{"compound": "SrCaLa2Ag2Te6", "space_group": "Pm, No. 6", "method": "MACE-MPA-0 (machine-learned potential)", "E_f [eV per atom]": -1.28}
{"compound": "CrPd9Au2", "space_group": "P4/mmm, No. 123", "method": "DFT-r2SCAN", "volume [Å^3/atom]": 15.3}
{"compound": "K3SbO4", "space_group": "P-43n, No. 218", "method": "DFT-PBEsol", "CBM effective mass [mₑ]": 0.49}
{"compound": "Pd5PbSb", "space_group": "P4/mmm, No. 123", "method": "DFT-HSE06", "remark": "doubtful: it includes the strain energy of another functional's geometry", "E_f [eV per atom]": -0.56}
{"compound": "Pb6S2SeTe3", "space_group": "C2/m, No. 12", "method": "DFT-PBEsol", "E_f [eV per atom]": -0.44}
{"compound": "Na5AuCl4", "space_group": "C2/m", "method": "HSE03", "computed band gap [eV]": 3.10}
{"compound": "FePdP", "space_group": "P4/nmm, No. 129", "method": "DFT-r2SCAN", "remark": "doubtful: two programs disagree under PBEsol", "magnetization M [μB/atom]": 0.31}
{"compound": "Mg2Cd2ZnTe5", "space_group": "Imm2", "method": "DFT-r2SCAN", "CBM effective mass [mₑ]": 0.14}
{"compound": "CsMg2Zn2As3", "space_group": "Pmmm, No. 47", "method": "DFT-r2SCAN", "CBM effective mass [mₑ]": 0.17}
{"compound": "MgV2O5", "space_group": "Cmcm, No. 63", "system": "under an applied pressure of 6 GPa", "method": "DFT-r2SCAN", "magnetization M [μB/atom]": 0.25}
{"compound": "V5Te4", "space_group": "I4/m", "system": "at 1.5 GPa", "method": "BEEF-vdW", "remark": "doubtful", "magnetization M [μB/atom]": 0.51}
{"compound": "BeMn3Te4", "space_group": "P-4m2", "system": "on the lattice of BeZn3Te4", "method": "DFT-HSE06", "magnetization M [μB/atom]": 1.87}
{"compound": "Fe3CoNi12", "space_group": "P4/mmm, No. 123", "method": "MEAM (force field)", "arithmetic mean of the Voigt and Reuss shear moduli [GPa]": 93.31, "Young's modulus E in the Hill approximation [GPa]": 240.0, "C11 [GPa]": 279.5, "C12 [GPa]": 140.8, "C13 [GPa]": 140.4, "C33 [GPa]": 281.0}
{"compound": "LaCoH6", "space_group": "R-3m, No. 166", "method": "TM", "volume [Å^3/atom]": 8.1}
{"compound": "Co7Ni", "space_group": "P-6m2", "system": "on the lattice of Co7Pd", "method": "BEEF-vdW", "magnetization M [μB/atom]": 1.52}
{"compound": "MoRhCo6", "space_group": "P4/mmm, No. 123", "method": "DFT-PBEsol", "remark": "doubtful", "magnetization M [μB/atom]": 0.74}
{"compound": "CaYSe2", "space_group": "R-3m, No. 166", "method": "DFT (LDA)", "N(E) within ~0.2 eV of EF [states/eV per atom]": 0.360, "mean carrier speed at the Fermi energy [10⁵ m/s]": 6.391}
{"compound": "Lu2CCl2", "space_group": "R-3m", "system": "-2% uniaxial strain along [1-100]", "method": "r²SCAN+D3(BJ)", "computed direct gap Eg,dir [eV]": 1.228}
{"compound": "Ti4SiC3", "space_group": "P63/mmc", "system": "on the lattice of Ti4GaC3", "method": "DFT-PBEsol", "N(E) within ~0.4 eV of EF [states/eV per atom]": 0.282}
{"compound": "C6H12Bi2O8", "space_group": "P-1, No. 2", "method": "r²SCAN+D3(BJ)", "E_f [eV per atom]": -0.56}
{"compound": "Ba2AgPd3Al4", "space_group": "P-4m2, No. 115", "method": "PET-OMAD-S (machine-learned potential)", "arithmetic mean of the Voigt and Reuss shear moduli [GPa]": 16.87, "Young's modulus E in the Hill approximation [GPa]": 46.89, "C11 [GPa]": 100.8, "C12 [GPa]": 46.24, "C13 [GPa]": 64.25, "C33 [GPa]": 88.61}
{"compound": "ZrTa5C4", "space_group": "P3m1, No. 156", "method": "MS1", "volume [Å^3/atom]": 13.5}
{"compound": "antifluorite Mg2C", "system": "ε_[111] = +2%, uniaxial", "method": "DFT-HSE06", "computed direct gap Eg,dir [eV]": 2.238, "total energy per atom referenced to zero strain [meV per atom]": 2.395, "stress along the uniaxial loading direction (positive for tension) [GPa]": 2.805}
{"compound": "Y8ON", "space_group": "C2", "system": "+3% biaxial strain in the (010) plane", "method": "MS1", "computed band gap [eV]": 0.00}